Simulation summary

fluorite calcium fluoride, (111) in-plane biaxial strain of -1%
functional: LDA
hole mass (harmonic mean over directions): 1.886 m_e